transition-state theory on optB88-vdW//r²SCAN+rVV10 gives the reaction [C4H7O2]* + Mo(CO)6 → [C4H7O2]Mo(CO)5* + CO at a full inhibitor layer of butanoic acid (bound by nPrCOOH + OH* → C4H7O2* + H2O; 3.4 per nm²), less one molecule per cell, on amorphous SiO2 with 4.1 OH per nm² (1.45 nm² cell, gas at 10 Pa) (remark: not checked against measurements; a higher saddle may lie on the way; an unconfirmed saddle; one patch of a glass that a learned potential made; the slab has a lower form; with estimated vibrations) an activation energy of the reaction from the adsorbed state, from the local Arrhenius slope at 250 °C of 1.20 eV, a log10 of the rate constant from the adsorbed state in s⁻¹ at 250 °C of 1.5, a log kb (base 10, backward reaction, s⁻¹) at 250 °C of 11.1 and a decadic logarithm of the reaction probability per incident molecule at 250 °C of -7.4.